Simulation summary

ωB97M-V//r2SCAN+rVV10 predicts that the reaction [C4H12NSi]H* + Ru(EtCp)2 → [C4H12NSi]Ru(EtCp)* + EtCpH (Ru(EtCp)2 = bis(ethylcyclopentadienyl)ruthenium) at a full inhibitor layer of bis(dimethylamino)dimethylsilane (bound by SiMe2(NMe2)2 + 2 H* → SiC4H13N* + C2H7N; 2.0 per nm²) on a-WO3 with 4.1 OH/nm² (W native oxide model) (supercell area of 1.46 nm²) (remark: not checked against measurements; a structure isn't fully relaxed; from a constrained structure, not a true saddle; one patch of a glass that a learned potential made) has a transition-state energy relative to the separated reactants of 4.33 eV and an activation energy Ea referenced to the adsorbed state of 5.30 eV. ωB97M-V/SMD//B3LYP-D4 with 12 explicit outer waters and a learned potential's vibrations gives the aqueous conversion of [Cu(CHO2)(H2O)3] (tetrahedral, singlet, ligand bound by 1 carboxyl O) to [Cu(CHO2)(H2O)] (linear, singlet, ligand bound by 1 carboxyl O) (balanced by liquid water; ligand, in any protonation state: formate) (remark: not checked against measurements; unsure by about 10 kJ/mol) a change in standard Gibbs free energy at 25 °C of 1.0 kJ mol⁻¹.